Within HSE06, B incorporated on the Si sublattice adjacent to vanadium incorporated on the Si sublattice in 4H-SiC (most stable configuration of each charge state) (remark: the pair may not be bound; not checked against measurements) is found to have a lowest principal value of the elastic dipole tensor for q = -2, E$_F$ = E$_{VBM}$ (positive = expansive) of -1.5 eV, an intermediate principal value of the elastic dipole tensor (positive = expansive) for charge state -2, Fermi level at the VBM of -1.3 eV and a largest eigenvalue of the defect force-dipole tensor at charge -2, with the Fermi level at the valence band edge (positive when the defect expands the lattice) of 2.8 eV.
Within HSE06, the Sc–Ta complex (Sc$_{\mathrm{Hf}}$–Ta$_{\mathrm{Hf}}$) in HfO$_2$ (Pca2$_1$, no. 29) (most stable configuration of each charge state) (remark: the supercell may bias an open shell's anisotropy; not checked against measurements) is found to have a lowest principal value of the elastic dipole tensor for q = -1, E$_F$ = E$_{VBM}$ (positive = expansive) of -3.7 eV, an intermediate principal value of the elastic dipole tensor (positive = expansive) for charge state -1, Fermi level at the VBM of 0.4 eV and a largest eigenvalue of the defect force-dipole tensor at charge -1, with the Fermi level at the valence band edge (positive when the defect expands the lattice) of 2.0 eV.